First-principles data

a free-standing (0001) film of 7 cation layers cut from wurtzite (P63mc) ZnO, 2×2 cell, with 2 × (OH⁻ added on the positive face and H⁺ added on the negative face), doped with 1 Mg for Zn per 36 Å² cell, dopants in the outermost cation layer at the polarization's positive face
functional: LDA on r²SCAN+rVV10 geometries
remark: not checked against measurements
solution energy (taking up rock-salt MgO and giving off wurtzite ZnO): -0.053 eV per Mg

a free-standing (101) film of 6 cation layers cut from tetragonal (P42/nmc) ZrO2, indexed on a 3.6 × 3.6 × 5.2 Å cell, bare, doped with 1 Mg for Zr and 1 O vacancy per 45 Å² cell, dopants in the second cation layer
functional: one-shot HSE06 on r²SCAN+rVV10 orbitals and geometries
remark: not checked against measurements
E_sol, Mg from rock-salt MgO, monoclinic ZrO2 given off: 0.043 eV per Mg